{"compound": "Mg2TiO4", "space_group": "P-3m1, no. 164", "system": "+1.5% shear, axes [1-100] and [0001]", "method": "DFT-r2SCAN", "elastic strain energy [meV/atom]": 0.338, "shearing stress [GPa]": 0.642}
{"compound": "CsCl-type PdAl", "system": "ε_biax = -1.2% in the (001) plane", "method": "r2SCAN+rVV10", "remark": "doubtful: the k-mesh, or the interpolation on it, may be too coarse", "elastic strain energy [meV/atom]": 0.666, "direction-averaged in-plane stress σip (positive for tension) [GPa]": -1.262}
{"compound": "ordered Ca2NCl0.5I0.5", "space_group": "R-3m, no. 166", "system": "ε_biax = -1.2% in the (11-20) plane", "method": "GAM", "elastic strain energy [meV/atom]": 2.457, "direction-averaged in-plane stress σip (positive for tension) [GPa]": -1.356}
{"compound": "NaCl-type SrO", "system": "(110) biaxial strain, ε∥ = +2.4%, ε⊥ = 0", "method": "PET-OMAD-S (machine-learned potential)", "elastic strain energy [meV/atom]": 12.40, "direction-averaged in-plane stress σip (positive for tension) [GPa]": 4.684}
{"compound": "Be3HgTe4", "space_group": "P-43m, no. 215", "system": "ε_biax = +1.5% in the (110) plane", "method": "GFN1-xTB (tight binding)", "elastic strain energy [meV/atom]": 5.287, "direction-averaged in-plane stress σip (positive for tension) [GPa]": 2.321}
{"compound": "zinc-blende ZnSe", "system": "[110] axis strained uniaxially by +1%", "method": "Stillinger-Weber (force field)", "elastic strain energy [meV/atom]": 0.538, "stress along the uniaxial loading direction (positive for tension) [GPa]": 0.747}
{"compound": "MgZn3Se2Te2", "space_group": "P3m1", "system": "-2.4% biaxial strain in the (0001) plane", "method": "DFT-PBEsol", "elastic strain energy [meV/atom]": 9.526, "direction-averaged in-plane stress σip (positive for tension) [GPa]": -2.510}
{"compound": "AgGaTe2", "space_group": "I-42d", "system": "+3.6% shear strain between [100] and [001]", "method": "PET-OMAD-S+D3(BJ) (machine-learned potential)", "elastic strain energy [meV/atom]": 2.826, "shearing stress [GPa]": 0.848}
{"compound": "AlB2N3", "space_group": "Cm", "system": "+2% biaxial strain in the (001) plane, other dimensions held", "method": "DFT (LDA)", "elastic strain energy [meV/atom]": 11.88, "direction-averaged in-plane stress σip (positive for tension) [GPa]": 10.78}
{"compound": "Nb4Rh4Sn3Sb", "space_group": "P-43m, no. 215", "system": "ε_biax = +0.5% in the (111) plane", "method": "PET-OMat-S (machine-learned potential)", "elastic strain energy [meV/atom]": 0.861, "direction-averaged in-plane stress σip (positive for tension) [GPa]": 1.315}
{"compound": "1T-HfS2", "space_group": "P-3m1", "system": "+0.75% biaxial strain in the (0001) plane", "method": "DFT (LDA)", "elastic strain energy [meV/atom]": 1.059, "direction-averaged in-plane stress σip (positive for tension) [GPa]": 1.289}
{"compound": "Sn2PtS3Se3", "space_group": "Cm, no. 8", "system": "ε_biax = -1% in the (001) plane", "method": "rVV10", "elastic strain energy [meV/atom]": 1.899, "direction-averaged in-plane stress σip (positive for tension) [GPa]": -1.303}
{"compound": "Ga2Al2BAs5", "space_group": "R3m, no. 160", "system": "ε_biax = +0.5% in the (10-10) plane", "method": "r2SCAN+rVV10", "elastic strain energy [meV/atom]": 0.567, "direction-averaged in-plane stress σip (positive for tension) [GPa]": 0.864}
{"compound": "4H-ZnS", "space_group": "P63mc", "system": "+2% uniaxial strain along [11-20]", "method": "DFT-PBEsol", "elastic strain energy [meV/atom]": 2.203, "stress along the uniaxial loading direction (positive for tension) [GPa]": 1.833}
{"compound": "RuO2", "space_group": "P42/mnm", "system": "+3.6% shear strain between [110] and [001]", "method": "GFN1-xTB (tight binding)", "elastic strain energy [meV/atom]": 3.186, "shearing stress [GPa]": 2.665}
{"compound": "Hf2N2S", "space_group": "P-3m1", "system": "+0.75% uniaxial strain along [0001]", "method": "DFT-r2SCAN", "elastic strain energy [meV/atom]": 0.576, "stress along the uniaxial loading direction (positive for tension) [GPa]": 1.830}
{"compound": "Ga2S2Se", "space_group": "Cc, no. 9", "system": "ε_biax = -2% in the (001) plane", "method": "DFT-r2SCAN", "elastic strain energy [meV/atom]": 4.371, "direction-averaged in-plane stress σip (positive for tension) [GPa]": -1.605}
{"compound": "ZnPbSn2P3Sb", "space_group": "P1", "system": "+0.5% biaxial strain in the (100) plane", "method": "DFT-PBEsol", "elastic strain energy [meV/atom]": 0.169, "direction-averaged in-plane stress σip (positive for tension) [GPa]": 0.191}
{"compound": "SiN2", "space_group": "Pa-3", "system": "+2.4% biaxial strain in the (001) plane", "method": "DFT-r2SCAN", "elastic strain energy [meV/atom]": 20.87, "direction-averaged in-plane stress σip (positive for tension) [GPa]": 18.05}
{"compound": "SiSn", "space_group": "P-6m2", "system": "+1.6% biaxial strain in the (0001) plane", "method": "DFT-r2SCAN", "elastic strain energy [meV/atom]": 6.587, "direction-averaged in-plane stress σip (positive for tension) [GPa]": 2.371}
{"compound": "ordered AlP0.5Sb0.5", "space_group": "R3m, no. 160", "system": "ε_biax = -1.2% in the (0001) plane", "method": "DFT-r2SCAN", "elastic strain energy [meV/atom]": 3.423, "direction-averaged in-plane stress σip (positive for tension) [GPa]": -1.874}
{"compound": "In2SnS", "space_group": "I-42d, no. 122", "system": "ε_biax = -1.5% in the (001) plane", "method": "DFT (LDA)", "elastic strain energy [meV/atom]": 2.368, "direction-averaged in-plane stress σip (positive for tension) [GPa]": -0.813}
{"compound": "GaAlP2", "space_group": "R3m", "system": "+1.5% biaxial strain in the (0001) plane", "method": "GFN1-xTB (tight binding)", "elastic strain energy [meV/atom]": 4.554, "direction-averaged in-plane stress σip (positive for tension) [GPa]": 2.171}
{"compound": "ordered Mg0.25Zn0.75Se0.75Te0.25", "space_group": "P3m1, no. 156", "system": "ε_biax = +1% in the (11-20) plane", "method": "WC", "elastic strain energy [meV/atom]": 1.365, "direction-averaged in-plane stress σip (positive for tension) [GPa]": 0.962}